## CoCu in P-6m2
DFT (PBE) results
lowest optical phonon at the zone centre (negative if imaginary): 114.3 cm⁻¹

## BaSrHfTiO6 in I-4
DFT (PBEsol) results
density: 6.947 g/cm³
mean distance to the nearest neighbour: 2.135 Å
lattice constant a: 5.691 Å
lattice constant c: 8.078 Å
mean distance from Hf to its 6 nearest neighbours: 2.067 Å
mean distance from Ti to its 6 nearest neighbours: 1.970 Å

## MoPtTe4 in P-6m2
rev-vdW-DF2 results
density of states within about 0.4 eV of the Fermi level: 0.470 states/eV per atom

## LiAlS2 in R3m, (11-20) face, 9.5 Å film
HSE06@PBE results
computed smallest direct gap: 3.404 eV

## RbKCl2 in P4/mmm, (1 1 0) face, 6.3 Å film
DFT (PBEsol) results
computed smallest direct gap: 4.904 eV

## SrPbHfTiO6 in I-4
SevenNet-l3i5 (machine-learned potential) results
highest zone-centre vibration of the computed cell: 783.7 cm⁻¹

## wurtzite CdSe, (10-10) face, 3.7 Å film
DFT (PBEsol) results
electron affinity: 3.9 eV
experiment: CdSe (P63mc): electron affinity 4.95 eV (approximate value)

## defect chalcopyrite ZnGa2S4 in I-4, Cl substituting for S, 1 in 20
MACE-MPA-0 (machine-learned potential) results
substitution energy: -0.2 eV

## BaSrBi in Imm2
PET-MAD-S 1.6+D3(BJ) (machine-learned potential) results
remark: without LO-TO splitting
top optical phonon: 115 cm⁻¹

## Cr2VAs2I2 in C2/m
SevenNet-l3i5 (machine-learned potential) results
volume: 24 Å³ per atom

## PdCoOSe in R3m, (11-20) face, 9.5 Å film
DFT (PBE) results
work function: 5.0 eV

## γ-TiCu in P4/nmm, (1 0 0) face, 7.7 Å film
DFT (PBE) results
density of states at the Fermi level: 0.966 states/eV per atom

## Pb8Se5S3, isolated sheet
DFT (PBE) results
remark: doubtful: the cell and its end members may not have kept one structure
energy of mixing from PbSe and PbS as such sheets: 0.493 meV/atom

## SrAlSi in P-6m2
MACE-MPA-0 (machine-learned potential) results
energy of formation: -0.4 eV per atom

## HfZrO4 in P21/c
DFT-LDA results
hole mass (harmonic mean over directions): 2.048 m_e

## Na3PS2Se2 in P21
PET-OMAD-S (machine-learned potential) results
energy of formation: -0.8 eV per atom